Compound  Space group  Theory  Result
Y₂Ni₂Ga₃  C2/m, no. 12  DFT (r2SCAN)  stiffness coefficient c44 71.3 GPa; stiffness coefficient c55 52.5 GPa; stiffness coefficient c66 39.0 GPa; stiffness coefficient c15 1.5 GPa; stiffness coefficient c25 -12.9 GPa; stiffness coefficient c35 22.3 GPa
MnCu₄Ga  Cmmm, no. 65  DFT (r2SCAN)  stiffness coefficient c11 259 GPa; stiffness coefficient c12 118 GPa; stiffness coefficient c13 34.8 GPa; stiffness coefficient c22 178 GPa; stiffness coefficient c23 123 GPa; stiffness coefficient c33 262 GPa
TiCu₃  Pmmn, no. 59  DFT (r2SCAN)  stiffness coefficient c11 292 GPa; stiffness coefficient c12 99.4 GPa; stiffness coefficient c13 81.9 GPa; stiffness coefficient c22 228 GPa; stiffness coefficient c23 147 GPa; stiffness coefficient c33 255 GPa
PrSbO4  P21/c  DFT (r2SCAN)  stiffness coefficient c11 151 GPa; stiffness coefficient c12 55.5 GPa; stiffness coefficient c13 80.0 GPa; stiffness coefficient c22 147 GPa; stiffness coefficient c23 65.3 GPa; stiffness coefficient c33 214 GPa